{"formula": "tetragonal NiCuAl4", "sg": "P4/mmm, no. 123", "case": "in the PtCuAl4 lattice", "xc": "WC", "N(E) within ~0.2 eV of EF [states/eV per atom]": 0.362}
{"formula": "rhombohedral Zr2CN", "sg": "R-3m, no. 166", "case": "+1% biaxial strain parallel to (0001)", "xc": "PBE", "N(E) within ~0.2 eV of EF [states/eV per atom]": 0.258, "Fermi-surface average of vF [10⁵ m/s]": 7.984, "E_strained − E_unstrained [meV atom⁻¹]": 3.799, "average in-plane stress (tensile positive) [GPa]": 4.850}
{"formula": "TaMoSe4", "case": "2D sheet, uniaxial ΔL/L0 = -2% along the in-plane direction orthogonal to a shortest lattice vector", "xc": "LDA (VWN)", "N(E) within ~0.2 eV of EF [states/eV per atom]": 0.584}
{"formula": "orthorhombic ZrWGe2Si2", "sg": "Amm2, no. 38", "xc": "PBE", "N(E) within ~0.2 eV of EF [states/eV per atom]": 0.362}
{"formula": "cubic HfC", "sg": "Fm-3m, no. 225", "case": "in the TiC lattice", "xc": "AM05", "N(E) within ~0.2 eV of EF [states/eV per atom]": 0.122}
{"formula": "cubic Si7C", "sg": "P-43m, no. 215", "case": "uniaxial [001] strain of +1%", "xc": "LAK", "N(E) within ~0.2 eV of EF [states/eV per atom]": 0.010}
{"formula": "tetragonal CoPdGe", "sg": "P4/nmm, no. 129", "xc": "LAK", "N(E) within ~0.2 eV of EF [states/eV per atom]": 0.419, "spin polarisation near the Fermi level [%]": -73.40, "maximum spin magnetic moment on a single atom [μ_B]": 1.176}
{"formula": "cubic RuMo2Al", "sg": "Fm-3m, no. 225", "case": "in the RuCo2Al lattice", "xc": "r2SCAN", "N(E) within ~0.2 eV of EF [states/eV per atom]": 0.937, "Fermi-surface average of vF [10⁵ m/s]": 4.406}
{"formula": "cubic TiW", "sg": "Pm-3m, no. 221", "case": "uniaxial [111] strain of -2.4%", "xc": "RPBE", "N(E) within ~0.2 eV of EF [states/eV per atom]": 1.713, "Fermi-surface average of vF [10⁵ m/s]": 4.317, "E_strained − E_unstrained [meV atom⁻¹]": 4.520, "uniaxial normal stress (compression negative) [GPa]": -3.199}
{"formula": "monoclinic ZrMoS5", "sg": "Pm, no. 6", "xc": "MS2", "N(E) within ~0.2 eV of EF [states/eV per atom]": 0.331}
{"formula": "PtNiAs", "sg": "P4/nmm", "case": "on the lattice of RhNiAs", "xc": "PBEsol", "N(E) within ~0.2 eV of EF [states/eV per atom]": 0.607}
{"formula": "L12 PtNi3", "sg": "Pm-3m, no. 221", "case": "at a pressure of 8 GPa", "xc": "PBEsol", "N(E) within ~0.2 eV of EF [states/eV per atom]": 1.591, "spin polarisation near the Fermi level [%]": -65.39, "maximum spin magnetic moment on a single atom [μ_B]": 0.694}
{"formula": "VWMoS6", "case": "sheet, on the lattice of NbWMoS6", "xc": "r2SCAN", "N(E) within ~0.2 eV of EF [states/eV per atom]": 0.321}
{"formula": "orthorhombic YTe3", "sg": "Cmcm, no. 63", "case": "under +1.5% shear between [010] and [001]", "xc": "vdW-DF-C09", "N(E) within ~0.2 eV of EF [states/eV per atom]": 0.240}
{"formula": "WMo6", "sg": "Fmmm", "xc": "r2SCAN+rVV10", "N(E) within ~0.2 eV of EF [states/eV per atom]": 0.519}
{"formula": "trigonal Ag2CuAl", "sg": "P3m1, no. 156", "xc": "SCAN", "N(E) within ~0.2 eV of EF [states/eV per atom]": 0.193}
{"formula": "TiSe2", "case": "2D sheet", "xc": "PBEsol", "N(E) within ~0.2 eV of EF [states/eV per atom]": 0.306}
{"formula": "cubic In", "sg": "I-43d, no. 220", "case": "-3% (001) biaxial strain, out-of-plane dimension fixed", "xc": "r2SCAN+D3(BJ)", "remark": "doubtful: the k-mesh, or the interpolation on it, may be too coarse", "N(E) within ~0.2 eV of EF [states/eV per atom]": 0.435}
{"formula": "hexagonal NbSnS4", "sg": "P-6m2, no. 187", "xc": "LDA", "N(E) within ~0.2 eV of EF [states/eV per atom]": 0.588, "polycrystalline shear modulus in the Voigt-Reuss-Hill approximation [GPa]": 17.81, "isotropic Young's modulus in the Voigt–Reuss–Hill (VRH) scheme [GPa]": 48.58, "elastic tensor component C11 [GPa]": 166.7, "elastic tensor component C12 [GPa]": 52.34, "elastic tensor component C13 [GPa]": 23.49}
{"formula": "L12 TiPt3", "xc": "PBEsol", "remark": "doubtful", "N(E) within ~0.2 eV of EF [states/eV per atom]": 0.372, "Fermi-surface average of vF [10⁵ m/s]": 2.679}
{"formula": "monoclinic Hf2SiGe", "sg": "C2/m, no. 12", "case": "in the Ti2SiGe lattice", "xc": "optB88-vdW", "N(E) within ~0.2 eV of EF [states/eV per atom]": 0.293, "Fermi-surface average of vF [10⁵ m/s]": 6.005}
{"formula": "trigonal SnSi2Ge3", "sg": "P3m1, no. 156", "xc": "PBEsol", "N(E) within ~0.2 eV of EF [states/eV per atom]": 0.023}
{"formula": "orthorhombic Mn2FePd3", "sg": "Cmmm, no. 65", "case": "under +5.4% shear between [100] and [001]", "xc": "PBEsol", "N(E) within ~0.2 eV of EF [states/eV per atom]": 0.900, "spin polarisation near the Fermi level [%]": -62.71, "maximum spin magnetic moment on a single atom [μ_B]": 3.672, "E_strained − E_unstrained [meV atom⁻¹]": 11.28, "shear stress τ [GPa]": 4.870}
{"formula": "monoclinic Sn2C3Si3", "sg": "Cm, no. 8", "case": "uniaxial [001] strain of +2.25%", "xc": "PBEsol", "N(E) within ~0.2 eV of EF [states/eV per atom]": 0.182, "E_strained − E_unstrained [meV atom⁻¹]": 3.752, "uniaxial normal stress (compression negative) [GPa]": 3.148}